Calculated properties

When complex of one indium vacancy and 2 hydrogen atoms near the a-Al₂O₃/a-In₃GaZn₂O₈ interface (2.3 angstroms inside the In₃GaZn₂O₈ (amorphous) from interface 1) is calculated with HISS (remark: one site in one model; the same calculation in HSE06 missed its lab check), the trap energy ET − EV for the +2/+1 transition, with respect to the a-In₃GaZn₂O₈ valence band is 1.32 eV and the trap energy ET − EV for the +1/-1 transition, with respect to the a-In₃GaZn₂O₈ valence band is 2.18 eV.